the gas-phase dissociative ionization e⁻ + SiH3(OiPr) → SiH3⁺ + OiPr + 2 e⁻ by r2SCAN-D4//ωB97X-D3(BJ) (remark: not checked against measurements) → 0 K thermochemical threshold energy 12.75 eV
gas-phase ion-pair formation e⁻ + Ru(CO)3(tBu-dad) → Ru(CO)3⁻ + tBu-dad⁺ + e⁻, tBu-dad: 1,4-di-tert-butyl-1,4-diazabutadiene by r2SCAN-D4//ωB97X-D3(BJ) (remark: not checked against measurements) → 0 K thermochemical threshold energy 8.97 eV
gas-phase dissociative electron attachment e⁻ + InCl(NEtMe) → In(NEtMe) + Cl⁻ by ωB97M-V//ωB97X-D3(BJ) (remark: not checked against measurements) → 0 K thermochemical threshold energy -1.12 eV
the gas-phase dissociative ionization e⁻ + FeCl2(CO)3 → FeCl(CO)3 + Cl⁺ + 2 e⁻ by r2SCAN-D4//ωB97X-D3(BJ) (remark: not checked against measurements; a ground state's spin is unsure) → 0 K thermochemical threshold energy 14.99 eV